ordered In0.5Ga0.5S (space group P-6m2, no. 187); DFT-LDA; ΔH_f: -0.68 eV per atom
Ag3CuIn2Sn2 (space group Pm); DFT (PBEsol) (remark: doubtful: it includes the strain energy of another functional's geometry); ΔH_f: 0.05 eV per atom
PbSi5C4Ge2 (space group P3m1, no. 156); DFT (PBEsol); ΔH_f: 0.42 eV per atom
ordered In0.5Ga0.5Se0.75Te0.125S0.125 (space group Amm2, no. 38); r2SCAN meta-GGA (remark: doubtful: it includes the strain energy of another functional's geometry); ΔH_f: -0.55 eV per atom
Sc2Se2Te (space group R3m, no. 160); rev-vdW-DF2; ΔH_f: -1.52 eV per atom
Mg2AgOH3 (space group P4/mmm, no. 123); MACE-MPA-0 (machine-learned potential); ΔH_f: -0.57 eV per atom
Tl3ClBr2 (space group P-6m2, no. 187); DFT (PBE); ΔH_f: -0.97 eV per atom
ZrCaO3 (space group P4mm, no. 99); MACE-MPA-0 (machine-learned potential) (remark: doubtful: it relaxed to a cell whose proportions differ from the given one's by over 8%); ΔH_f: -3.30 eV per atom [experiment: ZrCaO3 (perovskite, Pnma): formation enthalpy -1766.9 kJ/mol (298.15 K)]